When Si solute at the (11-22)[1-100] STGB in hcp Ru (1.06 solute atoms per nm²) is calculated with RPBE (remark: the same calculation in r2SCAN missed its lab check), the min. E_seg, E(most stable segregation site) − E(most stable site in bulk Ru) is -0.32 eV.